MnSeTe, 2D slab by mTASK -> calculated Eg 0.0 eV
PdRu (P-6m2), m/n superlattice, m = 3, n = 3 by DFT (PBEsol) -> calculated Eg 0.0 eV
CsRbCu₂SSe (Amm2), m/n superlattice, m = 1, n = 1 by PBE0 -> calculated Eg 3.4 eV
NiAs-type SnCu (P6₃/mmc) by hybrid DFT (HSE06) -> calculated Eg 0.0 eV
Hf3Zr3FeSe2 (P31m), 2 + 2 superlattice by HSE12 -> calculated Eg 0.0 eV
LaCePt8 (P4/mmm), 1 + 1 superlattice by LDA+SOC -> calculated Eg 0.0 eV
AgNiIn₂ (P-6m2) by hybrid DFT (HSE06) -> calculated Eg 0.0 eV
SrPt₃C (P4mm) by hybrid DFT (HSE06) -> calculated Eg 0.0 eV
Cr4BC (P4/mbm), 2 + 2 superlattice by HSE12 -> calculated Eg 0.0 eV
ordered RhAl₀.₅Ga₀.₅ (Fm-3m), m/n superlattice, m = 1, n = 1 by hybrid DFT (HSE06) -> calculated Eg 0.0 eV
Sr₂LiAgIn₄Sn₂ (Amm2), m/n superlattice, m = 1, n = 1 by hybrid DFT (HSE06) -> calculated Eg 0.0 eV
TaNbAsP (Cm), m/n superlattice, m = 1, n = 1 by DFT (PBEsol) -> calculated Eg 0.0 eV